PET-MAD-S 1.6 (machine-learned potential) run on Sr2Pt4AgSb3 (P-4m2), -4.5% uniaxial strain along [001] finished: volume = 22.6 Å³/atom